First-principles data

Compound & Symmetry & Case & Theory & DOS within ~0.2 eV of E$_{F}$ [states/eV per atom] \\
\hline
In3Sn & Cmmm & +1.5% biaxial strain in the (010) plane & revPBE & 0.483 \\